{"compound": "bare Mo(110) slab", "system": "reaction C2H5S* → C2H4 + SH* at a full inhibitor layer of ethanethiol (bound by EtSH → C2H5S* + ½ H2; 5.9 per nm²), slab cell with a surface area of 1.54 nm²", "method": "transition-state theory on r2SCAN+rVV10", "remark": "this method missed its lab check on layers' densities and losses; the loss may only thin the layer; with estimated vibrations", "log10 of the net rate per site in s⁻¹, ignoring competing reactions (150 °C)": -2.2, "log10 of the net rate per site in s⁻¹, ignoring competing reactions (250 °C)": 0.8, "log10 of the net rate per site in s⁻¹, ignoring competing reactions (350 °C)": 2.8, "log10 of the net rate per site in s⁻¹, ignoring competing reactions (450 °C)": 4.2}
{"compound": "bare W(110) slab", "system": "reaction [CH3O3S]* + MoCl5 → Cl* + [CH3O3S]MoCl4* at a full inhibitor layer of methanesulfonic acid (bound by MeSO3H → CH3SO3* + ½ H2; 6.1 per nm²), 1.48 nm² slab cell, gas phase at 10 Pa", "method": "transition-state theory on rev-vdW-DF2//r2SCAN+rVV10", "remark": "not checked against measurements; each molecule is taken to wait as the bound ion; from a constrained structure, not a true saddle; the adsorbed precursor is ionized, so this holds only at about one per cell; the final products' energy is unknown; with estimated vibrations", "log10 of the net rate per site in s⁻¹, ignoring competing reactions (250 °C)": -33.0, "log10 of the net rate per site in s⁻¹, ignoring competing reactions (400 °C)": -24.7, "log10 of the net rate per site in s⁻¹, ignoring competing reactions (550 °C)": -20.4}
{"compound": "amorphous SiO2 with 4.1 OH/nm²", "system": "reaction O-[C3H9Si]* + AlMe2(OiPr) → O-AlMe(OiPr)* + [C3H9Si]Me (AlMe2(OiPr) = isopropoxodimethylaluminium) at a full inhibitor layer of (dimethylamino)trimethylsilane (bound by SiMe3(NMe2) + H* → SiC3H9* + C2H7N; 2.8 per nm²), 1.45 nm² slab cell, gas phase at 10 Pa", "method": "transition-state theory on ωB97M-V//r2SCAN+rVV10", "remark": "not checked against measurements; one patch of a glass that a learned potential made; the slab has a lower form; with estimated vibrations", "log10 of the net rate per site in s⁻¹, ignoring competing reactions (150 °C)": -15.4, "log10 of the net rate per site in s⁻¹, ignoring competing reactions (250 °C)": -13.3, "log10 of the net rate per site in s⁻¹, ignoring competing reactions (350 °C)": -11.9}
{"compound": "amorphous Al2O3 with 7.2 OH/nm²", "system": "reaction [C2H3O2]* + Mo(PhEt)2 → [C2H3O2]Mo(PhEt)* + PhEt (Mo(PhEt)2 = bis(ethylbenzene)molybdenum) at a full inhibitor layer of acetic acid (bound by AcOH + OH* → C2H3O2* + H2O; 5.4 per nm²), 1.11 nm² slab cell, gas phase at 10 Pa", "method": "transition-state theory on HSE06-D3(BJ)//r2SCAN+rVV10", "remark": "not checked against measurements; an unconfirmed saddle; one patch of a glass that a learned potential made; the reference layer relaxed to a lower form; the slab has a lower form; with estimated vibrations", "log10 of the net rate per site in s⁻¹, ignoring competing reactions (150 °C)": -12.6, "log10 of the net rate per site in s⁻¹, ignoring competing reactions (250 °C)": -10.1, "log10 of the net rate per site in s⁻¹, ignoring competing reactions (350 °C)": -8.6}
{"compound": "Cu2O(100) with 5.6 bridging OH per nm² (a model of copper's native oxide)", "system": "reaction TiCl4 → TiCl3* + Cl* (with one of the surface's OH pulled off it and onto the Ti, so that the unit has no bond to the surface), 1.43 nm² cell, gas at 10 Pa", "method": "transition-state theory on rev-vdW-DF2//r2SCAN+rVV10", "remark": "this method missed its lab check on sticking probabilities; a product has no bond to the surface, and might desorb; includes a rearrangement of the surface; the product can fall back, so it assumes a further step that takes 1 s", "log10 of the net rate per site in s⁻¹, ignoring competing reactions (150 °C)": 4.2, "log10 of the net rate per site in s⁻¹, ignoring competing reactions (250 °C)": 1.6, "log10 of the net rate per site in s⁻¹, ignoring competing reactions (350 °C)": -0.6, "log10 of the net rate per site in s⁻¹, ignoring competing reactions (450 °C)": -2.2}
{"compound": "bare Ru(0001) slab", "system": "reaction Ru(EtCp)(dmpd) → C14H19Ru* + H* (by C-H scission; Ru(EtCp)(dmpd) = (2,4-dimethylpentadienyl)(ethylcyclopentadienyl)ruthenium) at a full inhibitor layer of butanal (bound by butanal → C4H7O* + ½ H2; 3.8 per nm²), less one molecule per cell,, 1.57 nm² slab cell, gas phase at 10 Pa", "method": "transition-state theory on rev-vdW-DF2//r2SCAN+rVV10", "remark": "not checked against measurements; assumes that the H is carried off; with estimated vibrations", "log10 of the net rate per site in s⁻¹, ignoring competing reactions (150 °C)": 0.3, "log10 of the net rate per site in s⁻¹, ignoring competing reactions (250 °C)": 0.0, "log10 of the net rate per site in s⁻¹, ignoring competing reactions (350 °C)": -0.1}
{"compound": "wurtzite CoO(0001) with 5.7 bridging OH per nm² (a model of native cobalt oxide)", "system": "reaction Ru(EtCp)2 → C14H17Ru* + H* (by C-H scission; Ru(EtCp)2 = bis(ethylcyclopentadienyl)ruthenium) at a full inhibitor layer of acetic acid (bound by AcOH + OH* → C2H3O2* + H2O; 5.7 per nm²), 1.40 nm² slab cell, gas phase at 10 Pa", "method": "transition-state theory on r2SCAN+rVV10", "remark": "not checked against measurements; a higher saddle may lie on the way; the product can fall back, so it assumes a further step that takes 1 s; with estimated vibrations", "log10 of the net rate per site in s⁻¹, ignoring competing reactions (150 °C)": -35.8, "log10 of the net rate per site in s⁻¹, ignoring competing reactions (250 °C)": -31.7, "log10 of the net rate per site in s⁻¹, ignoring competing reactions (350 °C)": -28.9}
{"compound": "clean (100) surface of TiN", "system": "reaction BuPO3H2 → O2P(OH)Bu* + H* (by O-H scission, with the H going to the surface's N; BuPO3H2 = butylphosphonic acid), 1.16 nm² slab cell, gas phase at 10 Pa", "method": "transition-state theory on r2SCAN+rVV10", "remark": "this method missed its lab check on sticking probabilities; no saddle was found; the adsorbed molecule has all but reacted; the product can fall back, so it assumes a further step that takes 1 s", "log10 of the net rate per site in s⁻¹, ignoring competing reactions (150 °C)": 4.3, "log10 of the net rate per site in s⁻¹, ignoring competing reactions (250 °C)": 4.3, "log10 of the net rate per site in s⁻¹, ignoring competing reactions (350 °C)": 4.2, "log10 of the net rate per site in s⁻¹, ignoring competing reactions (450 °C)": 2.7}